Calculated properties

Crystal & Space group & System & Functional & Remark & Result \\
\hline
(100)-oriented tetragonal La$_2$Mn$_2$O$_3$Se$_2$ surface & I4/mmm, No. 139 & slab thickness = 8.1 Å & GGA-PBEsol & not the ground state & density of states within about 0.2 eV of the Fermi energy 0.273 states/eV per atom; spin polarisation near the Fermi level -53.33 %; maximum local spin moment 3.787 μ_B \\
rhombohedral In$_3$Se & R-3m, No. 166 & - & EV93 & - & density of states within about 0.2 eV of the Fermi energy 0.385 states/eV per atom; average Fermi velocity 8.784 10⁵ m/s \\
tetragonal HfNi$_2$Si$_2$ & I4/mmm, No. 139 & Pb dopant on a Ni site, x_Pb = 25% & r²SCAN & - & cell length a 3.785 Å; lattice parameter c 10.46 Å; mean dopant-site bond length (CN = 4) 2.614 Å; lattice volume change on a per-atom basis 12.29 % \\
orthorhombic BeSiAs$_2$ & Pmn2$_1$, No. 31 & - & HSE & - & formation enthalpy -0.25 eV atom⁻¹ \\